- tetragonal Co₂ThSi₂ (space group I4/mmm): r²SCAN avg. Bader charge (Th) 1.83 e, avg. Bader charge (Co) -0.58 e, avg. Bader charge (Si) -0.34 e
- Tl2CaPaTe4 (space group P2/m): r²SCAN+rVV10 per-atom electron population of the occupied Te(5s) states 1.7, VBM-referenced center of mass of the occupied Te 5s partial DOS -11.38 eV, per-atom electron population of the occupied Te(5p) states 4.6, VBM-referenced center of mass of the occupied Te 5p partial DOS -2.86 eV
- trigonal Pt₂V₄CN (space group P3̄m1): r²SCAN bandgap calculated with spin–orbit coupling (SOC) 0.00 eV
- SrTeSe2 (space group Cmc21): r²SCAN+rVV10 per-atom electron population of the occupied Te(5s) states 1.9, VBM-referenced center of mass of the occupied Te 5s partial DOS -11.56 eV, per-atom electron population of the occupied Te(5p) states 3.9, VBM-referenced center of mass of the occupied Te 5p partial DOS -3.47 eV, per-atom electron population of the occupied Se(4p) states 4.8, VBM-referenced center of mass of the occupied Se 4p partial DOS -2.72 eV